DFT results

r2SCAN meta-GGA predicts that MgPtSrZn2 (space group Imm2, No. 44) has a calculated energy gap including spin-orbit interaction of 0.00 eV.